- monoclinic CaWO₄·2H₂O (C2/c): r²SCAN+rVV10 electron effective mass along a direction 16° from [100] 2.0 m_e, electron effective mass along b 3.3 m_e, effective electron mass at 16° to the ab-plane normal 4.9 m_e